When trigonal NaCaYF₆ (P3) is calculated with HSE06, the theoretical E_gap is 9.96 eV.